monoclinic LaCu₆ by DFT (r2SCAN) → stiffness coefficient c55 20.3 GPa, stiffness coefficient c15 2.6 GPa, stiffness coefficient c25 3.8 GPa, stiffness coefficient c35 3.6 GPa
U₂N₂Te (I4/mmm, No. 139) by DFT (r2SCAN) → U 6d electron count per atom (filled states) 1.9, centre of gravity of the occupied U 6d states with respect to the Fermi energy -4.21 eV, U 5f electron count per atom (filled states) 2.8, centre of gravity of the occupied U 5f states with respect to the Fermi energy -1.20 eV, N 2p electron count per atom (filled states) 3.7, centre of gravity of the occupied N 2p states with respect to the Fermi energy -3.93 eV
FeCo4Ni4 (I4/mmm) by r²SCAN with spin–orbit coupling → Fe orbital moment for magnetization along the c axis 0.053 μB, Fe orbital moment for magnetization along the a axis 0.054 μB
CaBr₄ (P1̄, No. 2) by r²SCAN+rVV10 shifted to the HSE06 gap → calculated absorption threshold measured from the band-gap energy 0.22 eV